Task: estimate the r2SCAN result for Ba₂Mg₃GaGe₄ (space group No. 115).
Answer: unscreened free-carrier plasma energy ħω_p 4.38 eV, smallest principal Drude plasma energy ħω_p 0.47 eV, lowest plasmon frequency 11.95 eV, solar energy absorption of an opaque layer 47 %, T_lum (film thickness 10 nm) 23 % and hyperbolic window width 0.75 eV

Q: What does r2SCAN give for Ho₂RhSi₃ (space group No. 194)?
A: The unscreened free-carrier plasma energy ħω_p is 2.90 eV, the smallest principal Drude plasma energy ħω_p is 2.85 eV, the lowest plasmon frequency is 16.59 eV, the solar energy absorption of an opaque layer is 48 %, the T_lum (film thickness 10 nm) is 25 % and the hyperbolic window width is 0.00 eV.

Q: What does r2SCAN give for PtZnIn (space group No. 189)?
A: The unscreened free-carrier plasma energy ħω_p is 5.48 eV, the smallest principal Drude plasma energy ħω_p is 5.42 eV, the lowest plasmon frequency is 12.08 eV, the plasmonic figure of merit −ε′/ε″ at 633 nm is 1.4, the solar energy absorption of an opaque layer is 22 % and the T_lum (film thickness 10 nm) is 25 %.

Task: estimate the r2SCAN+rVV10 result for Sr₂Pt₄InBi₃ (space group No. 115).
Answer: unscreened free-carrier plasma energy ħω_p 4.13 eV, smallest principal Drude plasma energy ħω_p 2.62 eV, lowest plasmon frequency 11.55 eV, plasmonic figure of merit −ε′/ε″ at 633 nm 0.30, solar energy absorption of an opaque layer 43 % and T_lum (film thickness 10 nm) 35 %

Q: What does r2SCAN give for ScSn5 (space group Cmmm)?
A: The unscreened free-carrier plasma energy ħω_p is 6.49 eV, the smallest principal Drude plasma energy ħω_p is 5.89 eV, the lowest plasmon frequency is 13.74 eV, the plasmonic figure of merit −ε′/ε″ at 633 nm is 0.75, the solar energy absorption of an opaque layer is 22 % and the T_lum (film thickness 10 nm) is 14 %.

Task: estimate the r2SCAN result for IrInGa₂ (space group No. 63).
Answer: unscreened free-carrier plasma energy ħω_p 4.55 eV, smallest principal Drude plasma energy ħω_p 3.14 eV, lowest plasmon frequency 14.87 eV, solar energy absorption of an opaque layer 43 %, T_lum (film thickness 10 nm) 25 % and hyperbolic window width 0.00 eV

Task: estimate the r2SCAN result for U₂CoC₂H (space group No. 71).
Answer: unscreened free-carrier plasma energy ħω_p 2.86 eV, smallest principal Drude plasma energy ħω_p 1.47 eV, lowest plasmon frequency 17.02 eV, solar energy absorption of an opaque layer 50 %, T_lum (film thickness 10 nm) 30 % and hyperbolic window width 0.00 eV

Task: estimate the r2SCAN result for SrYPt2P2 (space group P-3m1).
Answer: unscreened free-carrier plasma energy ħω_p 4.05 eV, smallest principal Drude plasma energy ħω_p 0.56 eV, lowest plasmon frequency 15.74 eV, plasmonic figure of merit −ε′/ε″ at 633 nm 0.37, solar energy absorption of an opaque layer 49 % and T_lum (film thickness 10 nm) 53 %

Task: estimate the r2SCAN result for Sr₂GaGe (space group No. 38).
Answer: unscreened free-carrier plasma energy ħω_p 2.19 eV, smallest principal Drude plasma energy ħω_p 0.89 eV, lowest plasmon frequency 11.72 eV, onset of interband transitions 0.44 eV, solar energy absorption of an opaque layer 57 % and T_lum (film thickness 10 nm) 29 %

Q: What does r2SCAN give for CaRh₂B₂N (space group No. 139)?
A: The unscreened free-carrier plasma energy ħω_p is 4.82 eV, the smallest principal Drude plasma energy ħω_p is 2.94 eV, the lowest plasmon frequency is 14.49 eV, the plasmonic figure of merit −ε′/ε″ at 633 nm is 0.03, the solar energy absorption of an opaque layer is 46 % and the T_lum (film thickness 10 nm) is 32 %.

Q: What does r2SCAN give for Zr₄NbAu₃ (space group No. 123)?
A: The unscreened free-carrier plasma energy ħω_p is 3.66 eV, the smallest principal Drude plasma energy ħω_p is 2.69 eV, the lowest plasmon frequency is 13.60 eV, the plasmonic figure of merit −ε′/ε″ at 633 nm is 0.41, the solar energy absorption of an opaque layer is 38 % and the T_lum (film thickness 10 nm) is 32 %.

Task: estimate the r2SCAN+rVV10 result for Y₃Bi₂Se (space group No. 164).
Answer: unscreened free-carrier plasma energy ħω_p 3.26 eV, smallest principal Drude plasma energy ħω_p 2.37 eV, lowest plasmon frequency 15.17 eV, onset of interband transitions 0.33 eV, solar energy absorption of an opaque layer 60 % and T_lum (film thickness 10 nm) 34 %